C(0001) (graphite), one impact of a neutral 14 eV Ar atom, incident at 60° from the normal, on a line that passes 1.79 Å from C at the top and 1.37 Å from C at the top, slab at 0 K by r2SCAN molecular dynamics (remark: one trajectory, not a mean) → kinetic energy of all atoms neither sputtered nor reflected at the end of the run (197 fs) 2.15 eV, potential energy change at the end of the simulation (197 fs) 1.57 eV, total energy absorbed by the damping that represents the bulk at the final time of 197 fs 0.94 eV
clean Si(100) surface with the p(2×2) buckled-dimer reconstruction, one impact of a neutral 50 eV Ar atom, incident along the normal, on a line that passes 1.79 Å from Si at the top and 0.84 Å from Si 1.4 Å below the top, slab at 0 K by r2SCAN molecular dynamics (remark: one trajectory, not a mean) → kinetic energy of all atoms neither sputtered nor reflected at the end of the run (429 fs) 10.01 eV, potential energy change at the end of the simulation (429 fs) 21.92 eV, total energy absorbed by the damping that represents the bulk at the final time of 429 fs 14.57 eV